First-principles data

intermetallic Hf₃Ag (Pm-3n) by r²SCAN → density of states at the Fermi level with spin-orbit coupling 0.96 per eV per atom
Cs₂MnW₃O₁₂ (cesium manganese tungsten oxide) (R-3m) by r²SCAN+U shifted to the HSE06 gap → refractive index extrapolated to infinite wavelength 2.27, ion-clamped dielectric constant 5.15, refractive index at 589 nm 2.39, Δn (long-wavelength limit) 0.147, double refraction for 589 nm light 0.180, Abbe's number 12
Sr₅In₂As₆ (strontium indium arsenide) (Pbam) by r²SCAN+rVV10 → stiffness coefficient c44 30.6 GPa, stiffness coefficient c55 28.9 GPa, stiffness coefficient c66 33.7 GPa
Hf2TiN2 (Pnma) by r²SCAN → V/N 13 Å3/atom
Na₂LiRuF₆ (sodium lithium ruthenium fluoride) (P2₁/c) by r²SCAN shifted to the HSE06 gap → threshold energy for direct absorption of 1 per micrometer 2.79 eV, calculated absorption threshold measured from the band-gap energy 0.06 eV, threshold energy for direct absorption of 10 per micrometer 6.92 eV, direct contribution to the absorption coefficient at 589 nm 0.00 per μm, ideal PCE at 0.5 μm absorber thickness (direct transitions only) 1.6 %
intermetallic Sr₂Zn₃Sn (Fmmm) by r²SCAN → CIELAB lightness L* 80, a* coordinate in CIELAB color space 0.00, b* 26, C*ab 26
intermetallic MoPd₄Pt₄ (I4/mmm) by r²SCAN → Mo 4d PDOS per atom integrated over occupied states 4.9, mean energy of the filled molybdenum 4d states measured from the Fermi level -3.69 eV, Pd 4d PDOS per atom integrated over occupied states 9.2, mean energy of the filled palladium 4d states measured from the Fermi level -2.97 eV, Pt 5d PDOS per atom integrated over occupied states 8.9, mean energy of the filled platinum 5d states measured from the Fermi level -3.52 eV
Ti₂O(PO₄)₂·2H₂O (P-1) by r²SCAN → stiffness coefficient c11 124 GPa, stiffness coefficient c12 36.1 GPa, stiffness coefficient c13 33.1 GPa, stiffness coefficient c22 60.1 GPa, stiffness coefficient c23 54.8 GPa, stiffness coefficient c33 141 GPa